DFT results

Task: estimate the HSE result for Zr4TiMoN6 in P3m1.
Answer: N(E) within ~0.4 eV of EF 0.355 states/eV per atom